First-principles data

Q: What does r2SCAN with spin–orbit coupling + Boltzmann transport with a constant mean free path give for hexagonal In3Sr in P63/mmc, hexagonal (relaxed using the r2SCAN functional) (remark: the same calculation in r2SCAN missed its lab check)?
A: The apparent carrier conc. n_Hall at 295 K (from magnitude of avg. R_H) is 1.72 ×10²² cm⁻³ and the μ_Hall/ℓ (T = 295 K, MFP ℓ in nm) is 2.51 cm²/Vs.

Task: estimate the r2SCAN + Boltzmann transport with a constant mean free path result for rhombohedral Cu4SrAs2 in R-3m, rhombohedral (relaxed using the r2SCAN functional) (remark: this method missed its lab check).
Answer: apparent carrier conc. n_Hall at 295 K (from magnitude of avg. R_H) 1.11 ×10²² cm⁻³ and μ_Hall/ℓ (T = 295 K, MFP ℓ in nm) 1.74 cm²/Vs

Q: What does PBEsol + Boltzmann transport with a constant mean free path give for rhombohedral Mg2BaLi2Si2 in R-3m, rhombohedral (relaxed using the r2SCAN functional) (remark: the same calculation in r2SCAN missed its lab check; it has a gap, or nearly one, in some functional, so may be no metal)?
A: The apparent carrier conc. n_Hall at 295 K (from magnitude of avg. R_H) is 0.466 ×10²² cm⁻³ and the μ_Hall/ℓ (T = 295 K, MFP ℓ in nm) is 1.48 cm²/Vs.

Task: estimate the LAK + Boltzmann transport with a constant mean free path result for hexagonal SnZnY in P63/mmc, hexagonal (relaxed using the r2SCAN functional) (remark: the same calculation in r2SCAN missed its lab check).
Answer: apparent carrier conc. n_Hall at 295 K (from magnitude of avg. R_H) 0.431 ×10²² cm⁻³ and μ_Hall/ℓ (T = 295 K, MFP ℓ in nm) 2.83 cm²/Vs

Q: What does r2SCAN + Boltzmann transport with a constant mean free path give for La2PBr2 in P-3m1 (r2SCAN structure) (remark: this method missed its lab check; without dispersion, so weakly bound layers or chains may lie too far apart; so anisotropic that a polycrystal's value can lie far from the mean; numerically unsure, as it hardly conducts in one direction)?
A: The apparent carrier conc. n_Hall at 295 K (from magnitude of avg. R_H) is 1.02 ×10²² cm⁻³.

Q: What does r2SCAN with spin–orbit coupling + Boltzmann transport with a constant mean free path give for WC-type niobium mononitride (relaxed using the r2SCAN functional) (remark: the same calculation in r2SCAN missed its lab check)?
A: The apparent carrier conc. n_Hall at 295 K (from magnitude of avg. R_H) is 0.124 ×10²² cm⁻³ and the μ_Hall/ℓ (T = 295 K, MFP ℓ in nm) is 5.37 cm²/Vs.

Task: estimate the LAK + Boltzmann transport with a constant mean free path result for ε-dititanium nitride in P42/mnm, tetragonal (relaxed using the r2SCAN functional) (remark: the same calculation in r2SCAN missed its lab check; so anisotropic that a polycrystal's value can lie far from the mean).
Answer: apparent carrier conc. n_Hall at 295 K (from magnitude of avg. R_H) 2.50 ×10²² cm⁻³ and μ_Hall/ℓ (T = 295 K, MFP ℓ in nm) 1.94 cm²/Vs

Task: estimate the PBEsol + Boltzmann transport with a constant mean free path result for hexagonal CuLi2P in P63/mmc, hexagonal (relaxed using the r2SCAN functional) (remark: the same calculation in r2SCAN missed its lab check; so anisotropic that a polycrystal's value can lie far from the mean).
Answer: apparent carrier conc. n_Hall at 295 K (from magnitude of avg. R_H) 1.47 ×10²² cm⁻³ and μ_Hall/ℓ (T = 295 K, MFP ℓ in nm) 1.06 cm²/Vs

Q: What does LAK + Boltzmann transport with a constant mean free path give for Lu3Ru in Pnma (r2SCAN structure, axes c < a < b) (remark: the same calculation in r2SCAN missed its lab check)?
A: The apparent carrier conc. n_Hall at 295 K (from magnitude of avg. R_H) is 0.748 ×10²² cm⁻³ and the μ_Hall/ℓ (T = 295 K, MFP ℓ in nm) is 2.14 cm²/Vs.

Q: What does HSE06 + Boltzmann transport with a constant mean free path give for tetragonal Hf3Sb in I-4, tetragonal (relaxed using the r2SCAN functional) (remark: the same calculation in r2SCAN missed its lab check; so anisotropic that a polycrystal's value can lie far from the mean)?
A: The apparent carrier conc. n_Hall at 295 K (from magnitude of avg. R_H) is 0.524 ×10²² cm⁻³ and the μ_Hall/ℓ (T = 295 K, MFP ℓ in nm) is 2.54 cm²/Vs.

Q: What does r2SCAN with spin–orbit coupling + Boltzmann transport with a constant mean free path give for orthorhombic Re2P in Pnma, orthorhombic (DFT-r2SCAN optimised structure, b_0 < a_0 < c_0) (remark: the same calculation in r2SCAN missed its lab check)?
A: The apparent carrier conc. n_Hall at 295 K (from magnitude of avg. R_H) is 15.8 ×10²² cm⁻³ and the μ_Hall/ℓ (T = 295 K, MFP ℓ in nm) is 0.283 cm²/Vs.

Q: What does r2SCAN + Boltzmann transport with a constant mean free path give for orthorhombic NiScGe in Pnma, orthorhombic (DFT-r2SCAN optimised structure, b_0 < a_0 < c_0) (remark: this method missed its lab check; so anisotropic that a polycrystal's value can lie far from the mean)?
A: The apparent carrier conc. n_Hall at 295 K (from magnitude of avg. R_H) is 2.21 ×10²² cm⁻³ and the μ_Hall/ℓ (T = 295 K, MFP ℓ in nm) is 1.69 cm²/Vs.

Q: What does LAK + Boltzmann transport with a constant mean free path give for InTi2C MAX phase (relaxed using the r2SCAN functional) (remark: the same calculation in r2SCAN missed its lab check; the mean Hall coefficient's sign depends on the scattering that is assumed; so anisotropic that a polycrystal's value can lie far from the mean)?
A: The apparent carrier conc. n_Hall at 295 K (from magnitude of avg. R_H) is 8.07 ×10²² cm⁻³ and the μ_Hall/ℓ (T = 295 K, MFP ℓ in nm) is 0.395 cm²/Vs.

Q: What does HSE06 + Boltzmann transport with a constant mean free path give for YMgCu4 in F-43m (r2SCAN structure) (remark: the same calculation in r2SCAN missed its lab check)?
A: The apparent carrier conc. n_Hall at 295 K (from magnitude of avg. R_H) is 5.03 ×10²² cm⁻³ and the μ_Hall/ℓ (T = 295 K, MFP ℓ in nm) is 0.955 cm²/Vs.

Task: estimate the r2SCAN + Boltzmann transport with a constant mean free path result for tetragonal HfSiTe (hafnium silicon telluride) in P4/nmm, tetragonal (relaxed using the r2SCAN functional) (remark: this method missed its lab check; without dispersion, so weakly bound layers or chains may lie too far apart; so anisotropic that a polycrystal's value can lie far from the mean).
Answer: apparent carrier conc. n_Hall at 295 K (from magnitude of avg. R_H) 1.00 ×10²² cm⁻³ and μ_Hall/ℓ (T = 295 K, MFP ℓ in nm) 2.20 cm²/Vs

Task: estimate the HSE06 + Boltzmann transport with a constant mean free path result for orthorhombic InPtCa in Pnma, orthorhombic (DFT-r2SCAN optimised structure, b_0 < a_0 < c_0) (remark: the same calculation in r2SCAN missed its lab check; so anisotropic that a polycrystal's value can lie far from the mean).
Answer: apparent carrier conc. n_Hall at 295 K (from magnitude of avg. R_H) 5.11 ×10²² cm⁻³ and μ_Hall/ℓ (T = 295 K, MFP ℓ in nm) 0.738 cm²/Vs